crystal; system; functional; remark; shortest bond from adsorbate Cl to surface Sr [Å]; shortest bond from adsorbate Zr to surface O [Å]; largest change in Zr-Cl bond length on adsorption [Å]
ZrCl4 adsorbed on bare tetragonal SrTiO3(001) with SrO termination; coverage 0.83 per nm², intact; r2SCAN+rVV10; "the real surface's reconstruction is left out; a bond of the surface opens"; 2.98; 1.85; 0.160